Calculated properties

the Si-O bond-breaking step in wet etching of SiO$_{2}$ (modeled by the Si(OSiH$_{3}$)F$_{2}$-OSiH$_{3}$ cluster) by liquid water (3 additional explicit water molecules, pure water, associative mechanism) was studied in r2SCAN-D4/SMD//B3LYP-D4 (remark: this method missed its lab check), where its reactant-complex free energy at 25 °C, referenced to the free reactants equals 21.6 kJ/mol, its ΔG‡(TS1) vs. separated reactants (Si–O formation, 25 °C) equals 38.7 kJ/mol, its ΔG for forming the first intermediate, an adduct, from the separate reactants at 25 °C equals 22.1 kJ/mol, its ΔG of the second intermediate vs. separated reactants (adduct, 25 °C) equals 25.0 kJ/mol, its free energy of the H-transfer transition state TS3 relative to the isolated reactants at 25 °C equals 32.0 kJ/mol and its relative Gibbs energy of intermediate 3 (adduct, 25 °C, separated reactants = 0) equals 35.7 kJ/mol. Within r2SCAN meta-GGA, V_Cu at the fcc Cu(110) surface (unreconstructed surface) (remark: not checked against measurements) is found to have an E$_{form}$ vs. bulk of 0.34 eV. The reaction CH3* + H* → CH4(g) (recombinative desorption) at two neighbouring top atoms (Ge-CH3 and Ge-H) on Ge(111) surface with all other surface sites capped by H (cell cross-section 1.25 nm² parallel to the surface) was studied in r2SCAN+rVV10 (remark: not checked against measurements), where its reaction energy with products at infinite separation equals 1.31 eV, its ΔE$_{r}$ to the adsorbed product state, prior to desorption equals 1.14 eV and its desorption energy of the volatile product equals 0.18 eV. Within r2SCAN meta-GGA, O trapped at a vacancy of Ir in IrSi [Pnma] (O next to 2 Si and 1 Ir, including the vacancy's formation, O taken from H2O with release of H2, removed Ir referred to the pure element) (remark: not checked against measurements) is found to have a dissolution energy neglecting zero-point vibrations of 2.06 eV and an E$_{sol}$ (with ZPE) of 1.85 eV. Within r2SCAN meta-GGA, substitutional hydrogen on an oxygen site, H_O, in amorphous indium gallium zinc oxide (In:Ga:Zn = 2:1:1) (averaged over sites, E$_{F}$ = CBM, ½O$_{2}$ and ½H$_{2}$ references) (remark: a learned potential made the glass; not checked against measurements; some of its traps are shallow in r2SCAN, and may ionise in a larger cell) is found to have a formation energy of the defect in the -1 charge state of 5.14 eV. Pyridine adsorbed on OH/NH-covered β-Si$_{3}$N$_{4}$(0001), with 6.0 OH nm⁻² and 6.0 NH nm⁻² (cell footprint 1.50 nm²) was studied in r2SCAN+rVV10 (remark: the slab has a lower form), where its closest approach of the molecule's N to any surface H atom equals 1.60 Å and its net charge of the adsorbed molecule by Bader charge analysis equals 0.09 e. Mg on Zr's site in PbZrO3 [Pbam] was studied in r2SCAN meta-GGA (remark: this charge state isn't settled), where its Q$_{Bader}$(Mg), q = 0 equals 1.76 e and its Q$_{Bader}$(Mg), q = -2 equals 1.76 e. Within r2SCAN meta-GGA, a Ga atom (with a share of the trapped electrons; neighbours O at 1.88, 1.96 and 1.99 Å; nearest metal Ga at 2.41 Å; 1.9 Å from the defect) at an O vacancy holding one H (charge -1; as H on metal; the missing O was bonded to 3 Ga; nearest metals Ga at 1.7 Å, Ga at 1.9 Å, Ga at 2.3 Å, Ga at 3.4 Å and Ga at 3.6 Å) in amorphous Ga$_{2}$O$_{3}$ (remark: such values missed their lab check; a learned potential made the glass; metals trap two of the electrons, and in HSE06 such forms are almost never as stable as charge +1; the sign means little, as η is near 1) is found to have a ⁷¹Ga quadrupole coupling C_Q (eQV_zz/h) of -29.7 MHz and an EFG asymmetry parameter η of 0.94. Mg-doped GaN (P63mc, 2.08% of Ga sites substituted, 9.2×10²⁰ cm⁻³) (periodic dopants in charge state q = 0, undoped lattice parameters from r2SCAN, w/o SOC) was studied in HSE06 on r2SCAN geometries (remark: this method missed its lab check), where its increase in the optical absorption threshold energy equals 0.222 eV, its optical effective mass of holes m*$_{opt}$ equals 1.37 m_0 and its intraband plasma frequency equals 0.959 eV. Within r2SCAN-D4/SMD//B3LYP-D4, aqueous-phase Si–O bond scission in the SiO$_{2}$ model cluster Si(OH)$_{3}$-OSi(OH)$_{3}$ by H2O with the assistance of F⁻ (explicit solvation by 3 further H2O, 1 mol dm⁻³ etchant, by an associative mechanism) (remark: this method missed its lab check; the change with temperature is unreliable) is found to have a log₁₀(k$_{TST}$/s⁻¹) per bond (80 °C, [etchant] = 1 M) of 2.9. CH$_{3}$C(CH)CH(ads) on Mo$_{3}$Si(110) with Si termination was studied in rev-vdW-DF2, where its net QTAIM charge on the adsorbate equals -1.50 e, its work function shift on adsorption at 1 adsorbate per 1.35 nm² equals -0.46 eV and its highest harmonic vibrational frequency of the adsorbate equals 3032 cm^-1. Within r2SCAN + T-matrix and Boltzmann transport, a substitutional S impurity in diamond (C) (defects of charge +2 at 1 × 10²⁰ cm⁻³, no scattering by free electrons or holes) (remark: this method missed its lab check on dopants that give free carriers) is found to have a thermal conductivity (lattice part, 200 K) of 2050 W/(m·K), a thermal conductivity (lattice part, 400 K) of 721 W/(m·K) and a thermal conductivity (lattice part, 600 K) of 546 W/(m·K). Within scalar-relativistic ωB97M-V, the Zn–Se pair (neutral atoms, isolated) (lowest-energy electronic solution found, head-on encounter, energy as E$_{CM}$) (remark: not checked against measurements) is found to have a distance of closest approach at 1000 eV of 0.581 Å and a distance of closest approach at 3000 eV of 0.4046 Å. An O atom (bonded to 3 In and 1 Zn at 1.97 to 2.23 Å) in a-InGaZnO (In:Ga:Zn = 3:1:2) (defect-free, melt-quenched sample 4) was studied in r2SCAN with semicore states (remark: such values missed their lab check; a learned potential made the glass), where its ¹⁷O quadrupolar coupling constant C_Q equals 1.38 MHz. C on Hf's site in HfO2 [Pca21] (in the growth that favours it most, with chemical potentials relative to the elements of -1.89 eV for C and -9.15 eV for Hf) was studied in r2SCAN with HSE06 band edges (remark: not checked against measurements), where its formation energy (charge -3, Fermi level at VBM) equals 15.19 eV and its defect formation energy with E$_{F}$ halfway between the VBM and CBM equals 2.27 eV. polar orthorhombic (Pca21) Hf$_{0.5}$Zr$_{0.5}$O$_{2}$ with Er on 18.8% of the cation sites and compensating vacancies on 4.69% of the O sites (cell and ions relaxed to zero stress, single Hf$_{13}$Zr$_{13}$Er$_{6}$O$_{61}$ SQS cell, single-domain state, 1 along the long axis, 3 along P measured from the fluorite phase) was studied in r2SCAN+rVV10 (remark: not checked against measurements; the polar phase is strongly distorted; a more distorted form of the stress-free polar phase is lower), where its stiffness tensor element c$_{44}$ equals 71 GPa, its stiffness tensor element c$_{55}$ equals 65 GPa and its stiffness tensor element c$_{66}$ equals 88 GPa. Within PBEsol on HSE06 geometries, an N vacancy (charge -2; spin moment 1 μB; 4.6 Å into the amorphous Si3N4 from the interface; nearest its centre are Si at 1.3 Å, Si at 2.0 Å and N at 2.5 Å) in a stack of Si$_{3}$N$_{4}$ with an overlayer of SiO$_{2}$ (remark: atoms' shifts narrowly missed their lab check; one small model of the interface; atoms move off their sites) is found to have a defect-induced Si 2p core-level binding energy shift (initial-state approximation, single atom at 3.3 Å from the defect centre, lower-valued of 2 groups there) of -1.38 eV, a defect-induced Si 2p core-level binding energy shift (initial-state approximation, single atom at 3.3 Å from the defect centre, higher-valued of 2 groups there) of -0.93 eV, a defect-induced N 1s core-level binding energy shift (initial-state approximation, single atom at 3.3 Å from the defect centre, lower-valued of 2 groups there) of -2.18 eV, a defect-induced N 1s core-level binding energy shift (initial-state approximation, single atom at 3.3 Å from the defect centre, higher-valued of 2 groups there) of -1.56 eV and an initial-state contribution to the defect-induced Si 2p binding-energy shift of an atom 3.4 Å from the defect's center of -2.17 eV. the gas-phase ligand-exchange reaction of MoO$_{2}$Br$_{2}$ with SiH$_{3}$N(CH$_{3}$)$_{2}$ to form MoO$_{2}$(N(CH$_{3}$)$_{2}$)Br and SiH$_{3}$Br was studied in transition-state theory with Eckart tunneling on PW6B95-D3(BJ)//ωB97X-D3(BJ) (remark: not checked against measurements), where its log₁₀[k$_{∞}$(100 °C)/(cm³ molec⁻¹ s⁻¹)] equals -20.1, its log₁₀[k$_{∞}$(200 °C)/(cm³ molec⁻¹ s⁻¹)] equals -19.3, its log₁₀[k$_{∞}$(300 °C)/(cm³ molec⁻¹ s⁻¹)] equals -18.7 and its log₁₀[k$_{∞}$(400 °C)/(cm³ molec⁻¹ s⁻¹)] equals -18.3. Within vdW-DF2, MeSH adsorbed on bare Ru(0001) (adsorbed without dissociation, 0.99/nm²) (remark: at best metastable, as a reacted form is lower in r2SCAN+rVV10) is found to have a shortest bond length between an S atom of the adsorbate and an Ru atom of the surface of 2.45 Å. An In atom (bonded to 5 O; to 6 O without the defect; 2.34 Å from the defect) at an O vacancy (charge +2; the missing O was bonded to 3 In and 1 Ga; nearest metals Ga at 2.1 Å, In at 2.3 Å, In at 2.4 Å, In at 2.8 Å and Zn at 2.9 Å) in a-InGaZnO (In:Ga:Zn = 3:2:1) was studied in HSE06 on r2SCAN geometries (remark: such values missed their lab check, which had only other elements; a learned potential made the glass; includes a lasting rearrangement of the glass), where its C_Q (e²qQ/h) of ¹¹⁵In equals 270 MHz. As replacing In in bixbyite In$_{2}$O$_{3}$ (8a site, 6-fold coordinated by O, average neighbour distance 2.18 Å, with elemental reservoirs) was studied in HSE06 hybrid DFT (remark: a lower state may be missing; not checked against measurements), where its defect formation energy with E$_{F}$ halfway between the VBM and CBM equals -0.10 eV, its most stable charge state with the Fermi level at midgap equals 2 e and its formation energy (charge +2, Fermi level at VBM) equals -2.70 eV. The band of the Mo-O stretch of O bonded to two Al and Mo (mixed with the skeletal bend at Al bonded to six O; one mode per cell) at the reacting site after the step O-H* + MoOCl4 → O-MoOCl3* + HCl on OH-terminated α-Al$_{2}$O$_{3}$(0001) with 15.3 bridging OH nm⁻² (cell covering 1.4 square nanometres) was studied in r2SCAN+rVV10 (remark: the product may have lower forms), where its average length of the stretching bonds equals 1.877 Å and its Cartesian harmonic force constant k coupling the two atoms along their bond equals 17.5 eV/Å². the CCHCHCHCH ring adsorbed on Mo(321) was studied in rev-vdW-DF2 (remark: this method missed its lab check), where its E$_{f}$ (vs. CH$_{4}$(g), H$_{2}$(g)) equals 3.59 eV. The reaction [C5H9O2]* + Ru(tmm)(CO)3 → [C5H9O2]Ru(tmm)(CO)2* + CO (Ru(tmm)(CO)3 = tricarbonyl(trimethylenemethane)ruthenium) at a full inhibitor layer of pivalic acid (bound by tBuCOOH + OH* → C5H9O2* + H2O; 2.8 per nm²), less one molecule per cell, on a-SiO$_{2}$ (4.1 OH/nm²) (cell footprint 1.45 nm²) was studied in r2SCAN+rVV10 (remark: an unconfirmed saddle; one patch of a glass that a learned potential made; the slab has a lower form), where its Ru–O distance of the forming or breaking bond in the activated complex equals 2.80 Å and its Ru–C distance of the forming or breaking bond in the activated complex equals 2.92 Å. the aqueous equilibrium [Sb(OH)4]⁻ + C2H4O2 ⇌ [Sb(C2H3O2)(OH)3]⁻ + H2O (ligand, in any protonation state: acetate) was studied in ωB97M-V/SMD//B3LYP-D4 with 12 explicit outer waters (remark: not checked against measurements, and ωB97M-V/SMD's mean absolute error on binding constants is 1.8 log units), where its common logarithm of the reaction equilibrium constant at 25 °C equals 7.7 and its standard reaction Gibbs energy at 25 °C equals -43.7 kJ/mol. Within transition-state theory with Eckart tunneling on ωB97M-V//ωB97X-D3(BJ), the bimolecular gas-phase exchange HfI$_{4}$ + Si$_{2}$H$_{6}$ → HfHI$_{3}$ + SiH$_{3}$SiH$_{2}$I (remark: not checked against measurements) is found to have a log₁₀[k$_{∞}$(100 °C)/(cm³ molec⁻¹ s⁻¹)] of -28.2, a log₁₀[k$_{∞}$(200 °C)/(cm³ molec⁻¹ s⁻¹)] of -25.3, a log₁₀[k$_{∞}$(300 °C)/(cm³ molec⁻¹ s⁻¹)] of -23.4 and a log₁₀[k$_{∞}$(400 °C)/(cm³ molec⁻¹ s⁻¹)] of -22.0. Within r2SCAN meta-GGA, a Zn atom (bonded to 4 O at 1.92 to 2.09 Å) in amorphous InGaZnO$_{4}$ generated with a cooling rate of 3 K/ps (defect-free, melt-quenched sample 4) (remark: such values missed their lab check; a learned potential made the glass) is found to have a ⁶⁷Zn quadrupolar coupling constant C_Q of -25.1 MHz and an EFG asymmetry parameter η of 0.58. hexagonal nickel phosphide (Ni$_{5}$P$_{2}$) [P6$_{3}$cm, hexagonal] was studied in optB88-vdW//rev-vdW-DF2 (remark: not checked against measurements; has imaginary modes), where its harmonic Gibbs free energy of formation at 200 °C from solid Ni and black phosphorus equals -0.414 eV per atom, its harmonic Gibbs free energy of formation at 300 °C from solid Ni and black phosphorus equals -0.416 eV per atom and its harmonic Gibbs free energy of formation at 400 °C from solid Ni and black phosphorus equals -0.419 eV per atom. An O atom (bonded to 4 In at 2.09 to 2.31 Å) in amorphous In-Zn-O with In:Zn = 2:1 (defect-free, melt-quenched sample 1) was studied in r2SCAN meta-GGA (remark: such values missed their lab check; a learned potential made the glass; the sign means little, as η is near 1), where its ¹⁷O quadrupolar coupling constant C_Q equals 2.88 MHz and its EFG asymmetry parameter η equals 0.92. Within rev-vdW-DF2, the reaction ring-C6* → chain-C6* on Si-terminated PtSi(011) (axes b < a < c) (chain-C6: a chain of bare carbon atoms, ring-C6: a ring of bare carbon atoms) (remark: not checked against measurements) is found to have a surface reaction energy ΔE, each adsorbate in its own cell of -0.94 eV. Within ωB97X-D3(BJ), the protolytic elimination of HCl from ZrCl$_{4}$ + CH$_{3}$OH to form Zr(CH$_{3}$O)Cl$_{3}$ in the gas phase is found to have a d(Zr-Cl) for the reacting bond of reactant 1 of 2.31 Å, a Mayer bond order of the first reactant's reacting zirconium–chlorine bond of 1.12, a Hirshfeld atomic charge on zirconium in reactant 1 of 0.63 e, an internuclear distance of the reacting H–O bond in the second reactant of 0.96 Å and a Mayer bond order (MBO) of the reactive H–O bond in the second reactant of 0.98. Within transition-state theory on rev-vdW-DF2//r2SCAN+rVV10, the reaction MoCl5 → MoCl4* + Cl* at a full inhibitor layer of bis(dimethylamino)dimethylsilane (bound by SiMe2(NMe2)2 + 2 H* → SiC4H13N* + C2H7N; 2.0 per nm²), less one molecule per cell, on amorphous WO$_{3}$ slab with a surface OH density of 4.1 per nm², modeling the native oxide on tungsten (A = 1.46 nm², P = 10 Pa) (remark: not checked against measurements; an unconfirmed saddle; one patch of a glass that a learned potential made; with estimated vibrations) is found to have a log10 of the rate constant from the adsorbed state in s⁻¹ at 400 °C of 5.9.